Computed values

According to vdW-DF2, Ni substituting for Ru in Mg7Y3Ru (space group P63/mmc) (1 in 4) has an energy of substitution of 0.19 eV. According to rev-vdW-DF2, WHfS4 (space group C2/m) (remark: doubtful: it includes the strain energy of another functional's geometry) has a ΔEf of -1.19 eV/atom. At the r2SCAN level, a (010) film of Ti3V2C5 (about 8 Å thick, with Zr for the outermost Ti) shows a WF of 3.45 eV. At the HSE06 level, Ag8P (space group I4/mmm) (remark: doubtful: it includes the strain energy of another functional's geometry) shows a ΔEf of 0.09 eV/atom. At the HISS level, an ultrathin sheet of La2GeI2 (space group R-3m) (2 ML) shows a VBM depth below vacuum of 5.32 eV. According to EV93, the (010) surface of Hf5Zn (space group Cmmm) (6.5 Å film) has a calculated band gap of 0.00 eV. At the DD-RSH-CAM level, Ga3AlAs2Sb2 (space group C2) shows a calculated largest Eg near the Fermi energy of 1.275 eV and a calculated energy separation between the highest filled and lowest empty states of 1.275 eV. According to GAM, a neutral Zn vacancy (V_Zn) (site 2 of 3) in ordered Mg0.2Cd0.2Zn0.6O (space group Cm) (30-atom cell, chemical potentials of the pure elements) has an E_f of 5.48 eV. At the HISS level, the (001) face of Fe4Pd4Ni (space group I4/mmm) (5.4 Å slab) shows a calculated band gap of 0.00 eV. At the PBEsol level, the (110) face of ordered Mg0.8Zn0.2Rh (space group P4/mmm) (4.3 Å slab) shows a D(E) averaged from about 0.2 eV below to about 0.2 eV above EF of 1.478 states/eV per atom. According to vdW-DF3-opt1, the (010) face of Ti2TaRu3 (space group Cmmm) (13.0 Å slab) has a D(E) averaged from about 0.2 eV below to about 0.2 eV above EF of 0.635 states/eV per atom. At the r2SCAN level, the (0001) face of TiCo3 (space group P6_3/mmc) (10.3 Å slab) (remark: doubtful) shows a mean nearest-neighbor separation of 2.468 Å, a film thickness (nucleus to nucleus) of 8.427 Å and a shortest interatomic distance of 2.411 Å. At the BEEF-vdW level, LiYbCu2P2 (space group P-3m1) shows a D(E) averaged from about 0.4 eV below to about 0.4 eV above EF of 0.079 states/eV per atom. At the r2SCAN+rVV10 level, the (101) face of Sc5Zn4Al (space group P4/mmm) (13.0 Å slab) shows a D(E) averaged from about 0.2 eV below to about 0.2 eV above EF of 0.853 states/eV per atom. According to LAK, neutral C in an interstitial position (C_i) in TaMo3Ge4Si4 (space group Pm) (24-atom supercell) has a D(E) averaged from about 0.4 eV below to about 0.4 eV above EF of 0.145 states/eV per atom. According to HSE06, Cu substituting for Ni (Cu_Ni) in W2RuNi (space group P4/mmm) (on 1 of 8 sublattice sites) (remark: doubtful: the average over energy may be far from the value at the Fermi level itself, and can even change the other way) has a D(E) averaged from about 0.4 eV below to about 0.4 eV above EF of 0.405 states/eV per atom.